DFT results

[r2SCAN+rVV10] monoclinic PbRbTe3Tl3 (space group C2/m): K_0 = 28 GPa
[r2SCAN+U] monoclinic BiFeKLaO6 (space group P2_1): magnetization M = 0.00 μB per atom